OH-terminated α-cristobalite SiO₂(101) bearing 4.9 single Si–OH groups per square nanometer, Zr atom (in C12H34N4Zr; bonded to 4 N, and to O of the surface) of reacted Zr(NEtMe)4 (turned into C12H34N4Zr (with H2 from the slab, on O)), at a coverage of 0.61/nm² by HSE06 ΔSCF on r2SCAN+rVV10 geometries (remark: its lab check passed, but had no case like this; its calibration, in a metal, may not carry over; other products may be lower; less sure for a transition metal in a compound) => Zr 3d5/2 XPS peak position on a binding-energy scale zeroed at the adsorbate-free surface's vacuum level and calibrated with one measured line 186.92 eV
Si dangling bond (backed by three N) with added S near the interface of SiO2 on Si3N4, within non-crystalline Si₃N₄, 2.0 Å from interface no. 1 by HSE06 (remark: one site in one model; this method missed its lab check) => isotropic hyperfine coupling constant A_iso of the 33S nucleus with the most spin density, charge state 0 23.5 MHz
Si(110) with 100% of its topmost atoms present as Si–H (one H each), band of the rock of CH3 bonded to Si (the highest in wavenumber of 3 such; 3 modes per cell) at the reacting site after the step Si-H* + SiMe3(NMe2) → Si-SiMe3* + HNMe2, slab model with a cell area of 1.3 nm² by rev-vdW-DF2 (remark: not checked against measurements; the product may have lower forms) => per-cell infrared absorption intensity for light polarized normal to the surface 75 km/mol
a-In-Ga-O (cation ratio In:Ga = 1:5), In atom (bonded to 5 O at 2.08 to 2.26 Å), defect-free quenched configuration #1 by HSE06 on r2SCAN geometries (remark: such values missed their lab check, which had only other elements; a learned potential made the glass) => ¹¹⁵In quadrupolar coupling constant C_Q -320 MHz
one Cu atom on free-standing pristine monolayer 1T-HfSe2 by rev-vdW-DF2 on r2SCAN+rVV10 geometries (remark: the same calculation in r2SCAN+rVV10 missed its lab check) => binding energy at the most stable site, relative to the free atom (positive = bound) 2.54 eV
dissociative electron ionisation of isolated ZrF(NH₂) (products: ZrF, NH₂⁺, 2 e⁻) by B2GP-PLYP-D3(BJ)//ωB97X-D3(BJ) (remark: not checked against measurements; a ground state's spin is unsure; spin-contaminated) => thermochemical threshold Eth(0 K) 15.38 eV
the aqueous equilibrium [Ce(NH3)(H2O)8]⁴⁺ ⇌ [Ce(NH3)(OH)(H2O)7]³⁺ + H⁺ by PBE0-D3(BJ)/SMD//B3LYP-D4 with 12 explicit outer waters (remark: the same calculation in ωB97M-V/SMD missed its lab check; the method's mean absolute error on like measurements is 2.2 log units) => pKa value at 25 °C -4.1
H interstitial near the amorphous Al₂O₃/amorphous InGa₃Zn₂O₈ interface, 4.1 Å inside a-Al₂O₃ from interface 2, coordinated by 1 O (q = +1) or 2 Al (q = -1) by r2SCAN (remark: one site in one model; shallow levels aren't counted) => charge state stable throughout the band gap of amorphous InGa₃Zn₂O₈ 1 e
isolated W adatom on W(110) with in-surface Zn at a concentration of 1/4 ML by transition-state theory on RPBE with r2SCAN+rVV10's prefactor (remark: not checked against measurements; the added element's arrangement is assumed) => rate constant k_hop(25 °C) per path, easiest direction 1.1e-20 s⁻¹, rate constant k_hop(100 °C) per path, easiest direction 3.6e-14 s⁻¹, rate constant k_hop(250 °C) per path, easiest direction 8.9e-07 s⁻¹, rate constant k_hop(400 °C) per path, easiest direction 0.011 s⁻¹
amorphous InGaZnO4 (cooled at 270 K/ps), O atom (bonded to 3 In and 1 Zn; 3.17 Å from the defect) at interstitial H (charge +1; as a hydroxyl; nearest metals Ga at 2.5 Å, Ga at 2.6 Å, Ga at 2.7 Å, In at 2.8 Å and Zn at 2.8 Å) by r2SCAN (remark: not checked against measurements; a learned potential made the glass; without the cell's charged background, about 0.2 eV higher per unit of positive charge; with the core hole its sign may differ) => O 1s XPS binding energy shift (initial-state approximation) referenced to the mean of all O sites in the defect-free film 0.09 eV, O 1s BE shift (initial state only, same atom, defective minus pristine) 0.08 eV
conversion of adsorbed Ti(NH₂)F₄ to adsorbed Ti(HF)(NH)F₃ on the N/Ti-terminated TiN(100) surface by r2SCAN+rVV10//rev-vdW-DF2 (remark: the same calculation in rev-vdW-DF2 missed its lab check; no saddle, and the path may rise further) => barrier along the proposed path, relative to the adsorbed reactant 1.75 eV
a-HfO₂ (6.7 OH/nm²), imidazole adsorbed, cell footprint 1.19 nm², gas pressure set to 10 Pa by transition-state theory on r2SCAN+rVV10 (remark: not checked against measurements; one patch of a glass that a learned potential made) => log10 θeq of the intact molecule at 250 °C, neglecting reactions -0.2